According to r2SCAN + spin-orbit coupling, Cu2InBS4 (space group I-4, #82) has an intrinsic carrier concentration at 900 K of 1e+16 cm⁻³.